Computed values

[r2SCAN meta-GGA] TaMo3 in Immm, (114) surface: work function = 4.20 eV
[r2SCAN meta-GGA] MgCu₉Sn₂ in P-4m2: volume = 13.8 Å³ per atom
[DD-RSH-CAM with spin-orbit coupling] β-copper aluminum oxide: calculated band gap = 3.86 eV
[HSE06 hybrid DFT] BaSnIr2O6 in Cmcm, temperature: 300: lattice thermal conductivity in its best direction at 300 K by the Boltzmann equation in HSE06 = 20.14 W/(m K), mean lattice thermal conductivity with one isotope of each element at 300 K by the Boltzmann equation in HSE06 = 13.98 W/(m K), share of the heat-carrying phonons' scattering that is by four-phonon collisions at 300 K by the Boltzmann equation in HSE06 = 5.9 %, free path beyond which half of the heat is carried at 300 K by the Boltzmann equation in HSE06 = 33.6 nm, lattice thermal conductivity along a at 300 K by the Boltzmann equation in HSE06 = 17.97 W/(m K), lattice thermal conductivity along b at 300 K by the Boltzmann equation in HSE06 = 20.14 W/(m K)